Calculated properties

| Formula | Functional | Energy above the quartz form [kJ/mol per T] |
|---|---|---|
| SiO2 with ATO topology at 335 K and 8 bar | PBE-D3(BJ) | 8.5 |